* ordered NbS0.5Se1.5 (space group P-6m2), neutral vacancy on the selenium sublattice (site 3 of 3), supercell size: 36 atoms: rVV10 density of states within about 0.4 eV of the Fermi energy 0.740 states/eV per atom
* SnIn3Ti12 (space group Pmmm), cadmium at the indium position (site 1 of 2), 1 out of 6: r2SCAN+D3(BJ) density of states within about 0.4 eV of the Fermi energy 1.308 states/eV per atom
* PdZrMg (space group P31m): r²SCAN density of states within about 0.4 eV of the Fermi energy 0.795 states/eV per atom
* Nb2Ta4W (space group Cm): TM density of states within about 0.4 eV of the Fermi energy 1.177 states/eV per atom